Computed values

At the r2SCAN level, Ga2O3 (space group R-3c) (corundum-type structure, in tension along [0001], other stresses relaxed) (remark: past the first instability in r2SCAN) shows a stiffness of the softest long-wavelength acoustic wave (at 12.5% tensile strain) of -10.7 GPa, a stiffness of the softest long-wavelength acoustic wave (at 15% tensile strain) of -51.3 GPa and a stiffness of the softest long-wavelength acoustic wave (at 17.5% tensile strain) of -128.9 GPa.
According to r2SCAN, SiC (space group P63mc) (6H phase, stretched in the [10-10] direction, transverse and shear stresses relaxed) has a stiffness of the softest long-wavelength acoustic wave (at 15% tensile strain) of 97.3 GPa.
At the r2SCAN level, AlAs (space group F-43m) (isotropic in-plane tensile strain, (111) orientation, out-of-plane lattice spacing optimized) shows a stiffness of the softest long-wavelength acoustic wave (at 16% biaxial strain) of 17.3 GPa.
According to r2SCAN, ZrSi2 (space group Cmcm) (C49 structure, axes c < a < b, in shear on (010) along [001], other stresses relaxed) has a stiffness of the softest long-wavelength acoustic wave (at 15.8% shear strain) of 35.3 GPa.